Calculated properties

HfCu2 (P6/mmm) was studied in HSEsol, where its average DOS within approximately ±0.2 eV of the Fermi level equals 0.335 states/eV per atom and its average Fermi velocity equals 5.698 10⁵ m/s.

ordered Sn0.5Ge0.5Se0.25S0.25Te0.5 (Pm) was studied in r2SCAN+rVV10, where its average distance between each Se atom and its closest neighbour equals 2.532 angstrom.